r²SCAN predicts that the H_{i}-V_{O} complex in α-quartz silica in P3221, trigonal (N↑ − N↓ equivalent to 0 μB at q = +1 and 1 μB at q = 0) (remark: one charge is never the lowest (negative U); such values missed their lab check) has a relaxation energy (charge +1, from the geometry of charge 0) of 2.79 eV.
RPBE ΔSCF on r2SCAN+rVV10 geometries gives a C atom (bonded to 3 H and N; one of 8 alike) of intact adsorbed Zr(NMe2)4 on uncovered (110) face of tungsten (surface coverage 0.88 nm⁻²) (remark: not checked against measurements; at best metastable, as a reacted form is lower) a core-level C 1s binding-energy shift (relative to C bonded to 3 H and N in gaseous Zr(NMe2)4, a mean over 8 such atoms, after adding the adsorbate-free surface's work function) of -0.64 eV.
r2SCAN+rVV10 gives the band of the C-O stretch of CO bonded to W (the higher in wavenumber of 2 such; one mode per cell) at the reacting site before the step W(CO)5* → W(CO)4* + CO* (earlier: W(CO)6 dissociates at its bond to CO) on uncovered (0001) face of ruthenium (1.0 nm² per periodic cell) (remark: such values missed their lab check in r2SCAN+rVV10) a harmonic wavenumber of 2106 cm-1.
rev-vdW-DF2 predicts that H2O adsorbed on Si-terminated IrSi(011) (axes b < a < c) precovered with 5.1 OH per nm² (1.57 nm² cell) (remark: this method missed its lab check on clean surfaces; it binds differently on the clean surface) has a change in adsorption energy from the clean surface (positive if weaker) of 0.02 eV.
B3LYP-D4/C-PCM predicts that the fourth intermediate in the aqueous cleavage of the Hf-N bond of Hf(NH2)3-NHHf(NH2)3 (a cluster model of a nitrogen-rich nitride of Hf) by HF2⁻ (3 further explicit waters, etchant at 1 mol/L, a path on which the metal first binds the new group; at this point: with the bond whole and a new group other than water on the metal) has a Hf-N distance (bond to the leaving group) of 2.309 Å.
ωB97X-D3(BJ) predicts that the gas-phase ligand exchange Sc(Me-amd)Cp2 + Si2H6 → ScHCp2 + CH3NC(CH3)N(CH3)SiH2SiH3 (Me-amd: N,N'-dimethylacetamidinate) has a transition-state entropy at 298 K and 1 bar (relative to the separated reactants, singlet path, step 1 of 2) of -216.8 J/(mol K) and a zero-point contribution to the transition-state enthalpy (relative to the separated reactants, singlet path, step 1 of 2) of 14.7 kJ/mol.
optB88-vdW//rev-vdW-DF2 predicts that cyclo[CCH(O)CH2CH2CHCHCH2CH2](ads) on Rh(100) (remark: the same calculation in rev-vdW-DF2 missed its lab check) has a formation energy (against H2O(g), CH4(g) and H2(g)) of 6.27 eV.
r2SCAN-D4//ωB97X-D3(BJ) gives gaseous PdF(hfac) (name: fluoro(hexafluoroacetylacetonato)palladium) (remark: not checked against measurements) a vertical electron affinity of 2.62 eV, an adiabatic electron affinity of 3.01 eV and an anion vertical detachment energy of 3.75 eV.
ωB97M-V/SMD//B3LYP-D4 predicts that the solvated second intermediate (INT2) in HF2⁻ cleavage of the Si-Si bond of cluster Si(OH)3-Si(SiH3)3 (Si model) in aqueous solution (3 further explicit waters, etchant at 1 mol/L, associative path; at this point: with the bond broken and a new group on the center) has an intrinsic atomic orbital charge on the central Si of 1.99 e, an intrinsic atomic orbital charge on the leaving Si of -0.52 e and a Si-F Wiberg bond order (new bond) of 0.61.
RPBE on r2SCAN geometries predicts that an Mg atom inserted into amorphous Ir45Ta55 (atom relaxed after insertion at the largest voids, unweighted mean over sites) (remark: the same calculation in r2SCAN missed its lab check; a learned potential made the glass; single hops understate the barrier to diffusion) has a barrier of the easiest single hop of 1.52 eV.
PBEsol on r2SCAN geometries gives an excess W atom dissolved in porous OSG (SiCOH) at two methyl groups per three Si (energetically preferred site of each cell, arithmetic mean over cells) (remark: not checked against measurements; the glass is a bond-switching model; this method may prefer other sites) a transition level above valence band (+1/0) of 2.22 eV.
r2SCAN on HSE06 geometries gives the Sr_{Hf}-S_{O} complex in monoclinic hafnia in P21/c, monoclinic (charge +1, spin 1/2, on the O site with 3 Hf at a mean 2.08 Å, about C1 symmetry, nucleus: S with 2 O at 1.66 to 2.03 Å, 3 Hf at 2.49 to 3.31 Å and 1 Sr at 2.74 Å, part of the defect and with the most spin) (remark: this charge is never the stable one; the isotropic part lacks core polarization) an isotropic ³³S hyperfine coupling a of 223 MHz and an axial ³³S hyperfine coupling b (A∥ = a + 2b) of 49.3 MHz.
rev-vdW-DF2 predicts that solid Fe2(C4H8S2)(CO)6 (C4H8S2 has SMILES CCC([S-])C[S-]) (disordered molecular crystal modeled as ordered, space group P-1, 4 formula units in the primitive cell) has a density of 1.843 g/cm³.
HSE06 on r2SCAN geometries gives cubic SiC (3C, F-43m) with 3.12% of the carbon atoms replaced by beryllium (1.5×10²¹ cm⁻³) (periodic impurity array (q = 0), undoped r2SCAN latt. params., site sym. -42m, w/o SOC) (remark: not checked against measurements; another form is close in energy, and other methods may prefer it; the valence band edge is ill-defined) a calculated mean energy of the lowest minority-spin Be p level in the gap (above the valence band edge) of 0.88 eV, a calculated bottom of the lowest minority-spin Be p level in the gap (above the valence band edge) of 0.88 eV, a calculated top of the lowest minority-spin Be p level in the gap (above the valence band edge) of 0.88 eV, a filling of the lowest minority-spin Be p level in the gap of 100 % and a share on Be of the lowest minority-spin Be p level in the gap of 26 %.
PBEsol on HSE06 geometries gives the Be_{Si}-B_{Si} complex in 4H-silicon carbide (4H polytype, charge 0, spin 1/2, on the hexagonal site of Si and the hexagonal site of Si, about C1 symmetry, nucleus: Be with 3 C at 1.77 to 1.82 Å, part of the defect, 1.82 Å from the atom with the most spin) (remark: the cell is far too small for this state) an isotropic ⁹Be hyperfine coupling a of 0.59 MHz, an axial ⁹Be hyperfine coupling b (A∥ = a + 2b) of -0.44 MHz, a quadrupole coupling eQVzz/h of ⁹Be of 2.00 MHz and a net spin on the atom (in its Voronoi cell) of 0.014 electrons.
PW6B95-D3(BJ)//ωB97X-D3(BJ) gives the insertion channel of the gas-phase SiF2 + VOCl3 reaction leading to VO(SiClF2)Cl2 (remark: the same calculation in ωB97M-V missed its lab check on transition metals' reaction enthalpies; a species has a lower, rearranged form) a reaction enthalpy at 298 K of -116.2 kJ/mol.
DD-r2SCAN predicts that the N_{O}-Li_{Zn} complex in IGZO in P2/m, monoclinic (with an ordered cation distribution, O site with local environment 2 Ga + 2 Zn, mean neighbour distance 2.03 Å, net spin moment 2 μB when the charge is +2 and 1 μB when it is +1, in a metastable geometry when it is +2) (remark: one charge is never the lowest (negative U); such values missed their lab check) has a relaxation energy (charge +2, from the geometry of charge +1) of 1.46 eV, a Huang Rhys factor (charge +2, from the geometry of charge +1) of 58, an effective phonon energy (charge +2, along the +2/+1 configuration coordinate) of 22 meV, a relaxation energy (charge +1, from the geometry of charge +2) of 1.65 eV, a Huang Rhys factor (charge +1, from the geometry of charge +2) of 52 and an effective phonon energy (charge +1, along the +2/+1 configuration coordinate) of 29 meV.
harmonic transition-state theory on optB88-vdW//rev-vdW-DF2 predicts that the reaction AlI2* → AlI* + I* on Al-terminated D023-ZrAl3(110) (remark: the same calculation in rev-vdW-DF2 missed its lab check on barriers) has a log10 of the forward rate constant in s⁻¹ (200 °C) of 10.7, a log10 of the forward rate constant in s⁻¹ (300 °C) of 11.0, a log10 of the forward rate constant in s⁻¹ (400 °C) of 11.2 and a log10 of the backward rate constant in s⁻¹ (300 °C, per site at unit coverages) of 11.6.
r2SCAN+rVV10 gives adsorbed H2 on hydroxylated bixbyite-type Y2O3(111), 3.1 bridging OH/nm² (molecularly adsorbed at 0.52 per nm²) a net Bader charge on the adsorbate of -0.01 e and a vacuum level shift on adsorption of -0.02 eV.
rev-vdW-DF2//r2SCAN+rVV10 predicts that the reaction O-H* + SiH3(NiPr2) → O-SiH3* + HNiPr2 (first ligand exchange) on hydroxylated bixbyite In2O3(111), with 3.4 bridging OH per nm² (1.78 nm² cell) (remark: r2SCAN+rVV10 missed its lab check on barriers; a barrierless path may exist; a lower path may exist; the path ends above the lowest product, and the step's own rise may be far lower; the saddle may be that of another motion) has an overall barrier (largest rise from any state to a later one, desorption included) of 1.09 eV.
RPBE on r2SCAN geometries predicts that Sn migration by the vacancy mechanism in MoC in P-6m2 (on Mo's site, paired with a vacancy of Mo) (remark: not checked against measurements; activation energies built on it missed their lab check) has a migration barrier (within the (001) plane) of 3.61 eV, a upper bound on the migration barrier (in all three dimensions) of 3.67 eV and a top of the highest hop in which the guest moves (above the lowest guest-vacancy pair) of 1.60 eV.
PBEsol on rescaled r2SCAN geometries predicts that one C atom captured by the Si monovacancy in niobium disilicide in P6222, hexagonal (C at a site neighboring 3 Si) (remark: not checked against measurements) has a binding energy of interstitial C to the vacancy (positive if they attract, without zero-point energy) of 1.73 eV and a binding energy of interstitial C to the vacancy (positive if they attract, with zero-point energy from r2SCAN) of 1.72 eV.
rev-vdW-DF2 gives Mo(CH2CHCH2)4 adsorbed on the Mo(110) surface precovered with 9.1 × 10^14 O atoms/cm² (slab cell with a surface area of 1.75 nm²) a shortest bond from adsorbate C to surface Mo of 2.29 Å, a longest Mo-C bond length within the adsorbate of 2.58 Å and a longest C-C bond length within the adsorbate of 1.49 Å.
HISS predicts that N substituting for O near the interface of Al2O3 on Al0.25Ga0.75N(0001) (4.7 Å into the amorphous Al2O3 from interface 1, the Ga face, (0001), of Al0.25Ga0.75N against Al2O3, at a site bonded to 3 Al, Fermi level at the VBM of Al0.25Ga0.75N, against N2 molecules and O2 molecules) (remark: one site in one model; includes a wider rearrangement of the stack; not checked against measurements) has a formation energy (charge +3) of 2.73 eV, a formation energy (charge +2) of 2.44 eV and a formation energy (charge +1) of 4.42 eV.